formula, space group, method, result
RaPbZrTiO6, P4mm, r2SCAN meta-GGA, calculated direct gap Eg^dir 2.52 eV; calculated band gap including spin-orbit coupling 1.82 eV
DyGa3, Pm-3m, r2SCAN meta-GGA, 5d orbital population per Dy atom (occupied states) 2.6; centroid of the occupied Dy 5d PDOS (EF = 0) -2.73 eV; 4s orbital population per Ga atom (occupied states) 1.1; centroid of the occupied Ga 4s PDOS (EF = 0) -6.08 eV; 4p orbital population per Ga atom (occupied states) 1.9; centroid of the occupied Ga 4p PDOS (EF = 0) -3.25 eV
BaPdCm2O5, P4/mbm, r2SCAN shifted to the HSE06 gap, static refractive index n(0) 2.26; ion-clamped dielectric constant 5.10; real part of the complex refractive index at 589 nm 2.33; birefringence Δn at long wavelengths 0.063; birefringence at 589 nm 0.080; Abbe number Vd 23
La4Ru2Ag3, C2/c, r2SCAN meta-GGA, "Drude plasma frequency 1.92 eV; root-mean-square Fermi velocity 2.15 ×10⁵ m/s; ρλ 31.5 ×10⁻¹⁶ Ω m²; lowest plasma frequency ωp 1.65 eV; ωp,max 2.15 eV; ρ0λ along the best axis 26.0 ×10⁻¹⁶ Ω m²"